With r²SCAN, we obtain for Fe (Pmmm) a bulk modulus K of 165 GPa. Experiment gives Fe (bcc, Im-3m) a bulk modulus of 168.3 GPa. With band alignment in G0W0 (on r2SCAN's bands), we obtain for the (10-1) surface of KNa2BiO4 (P2/c) (against: water) an ionization energy (G0W0) of 6.39 eV, a depth of the G0W0 quasiparticle conduction band edge below the vacuum level of 2.88 eV, a conduction-band margin for H₂ generation at pH 7 from one-shot GW of 1.14 eV, an E(O2/H2O) − E<sub>VBM</sub> (G0W0, pH 7) of 1.13 eV and a lower of the G0W0 driving forces for HER and OER on the most stable facet at pH 7 of 1.13 eV.